First-principles data

rutile germanium oxide, O-site C, charge state -1, 1 unpaired electron
functional: DFT-PBEsol
nearest-neighbor C–Ge distance (3 Ge atoms): 1.90 Å
C–Ge stretching force constant for the 3 nearest Ge neighbors: 16.5 eV/Å²
nearest-neighbor C–O distance: 2.55 Å
bond-stretching force constant k between C and its nearest O neighbor: 5.4 eV/Å²

bare Cu(111), reaction Pt(MeCp)Me3 → Pt(MeCp)Me2* + Me* (dissociative adsorption), 0.88 nm² cell
functional: r2SCAN+rVV10
remark: crowded by its periodic images
change in activation energy on including ZPE, with the adsorbed state as the initial state: -0.05 eV
ΔZPE of the transition state relative to the separated reactants: -0.10 eV